Simulation summary

In2Ga2AlAs5 (space group I-4m2), (100) surface, 4.1 Å film
functional: DFT-PBEsol
E_vac − E_CBM: 3.85 eV